Formula & Space group & System & Theory & Remark & Total magnetic moment per atom [μB per atom] & measured \\
\hline
AgAlCuFeS$_{4}$ & P2 & 2 + 2 superlattice & DFT (r2SCAN) & not the ground state & 0.62 & - \\
η-CFe$_{2}$ & - & - & DFT (r2SCAN) & - & 1.22 & CFe2 (ε): saturation moment per atom 1.15 μB \\